First-principles data

Q: What does r2SCAN give for Ti6Ru5Ga [Immm]?
A: The average Bader volume of Ti is 9.4 Å³, the average Bader volume of Ru is 20.3 Å³ and the average Bader volume of Ga is 17.0 Å³.